## strontium aluminum tantalate (Sr2AlTaO6) in C2/m, no. 12, aluminum-site silicon, 1 out of 4
DFT (PBEsol) results
theoretical largest energy gap near the Fermi level: 3.515 eV
theoretical E_gap (HOMO-LUMO): 0.000 eV